When a surface Pt atom (bonded to 9 Pt, and to Si of the adsorbate; 0.2 Å above the adsorbate-free surface's top heavy atom) beside reacted SiMe3Cl (split into C3H9Si (on Pt) and Cl (on Pt)) on Pt(111) (clean surface) (0.94 nm⁻² coverage) is calculated with r2SCAN ΔSCF on r2SCAN+rVV10 geometries (remark: its lab check passed, but had no case like this; other products may be lower), the binding energy of the Pt 4f7/2 photoemission line (zero at the Fermi level, calibrated using one measured line) is 71.43 eV, the ΔBE(Pt 4f7/2) vs. the substrate peak is 0.37 eV, the Pt 4f7/2 XPS shift due to initial-state effects, measured from the substrate's own peak is -0.13 eV and the final-state contribution to the Pt 4f7/2 core-level shift relative to the substrate peak is 0.50 eV.
We ran r2SCAN ΔSCF on r2SCAN+rVV10 geometries on a Pt atom (in C9H15Pt; bonded to 8 C) of the adsorbed product of the step Pt(MeCp)Me3 → C9H15Pt* + H* (Pt(MeCp)Me3 dissociates at a C-H bond of the ring's methyl) on Ru(0001) (clean surface) (0.99 nm⁻² coverage) (remark: its lab check passed, but had no case like this; its calibration, in a metal, may not carry over; the product may have lower forms; a charge-transfer final state, so the main line may lie higher; less sure for a transition metal in a compound) and found that its binding energy of the Pt 4f7/2 photoemission line (zero at the Fermi level, calibrated using one measured line) is 73.61 eV.
We ran r2SCAN ΔSCF on r2SCAN+rVV10 geometries on a Pt atom (in C8H12Pt; bonded to 3 C, and to Al and 2 Ru of the surface) of reacted Pt(MeCp)Me3 (split into C8H12Pt (on Al and Ru), CH3 (on Al and Ru) and H (on Ru)) on clean RuAl(110) slab (1.00 nm⁻² coverage) (remark: its lab check passed, but had no case like this; its calibration, in a metal, may not carry over; other products may be lower; less sure for a transition metal in a compound) and found that its binding energy of the Pt 4f7/2 photoemission line (zero at the Fermi level, calibrated using one measured line) is 72.20 eV.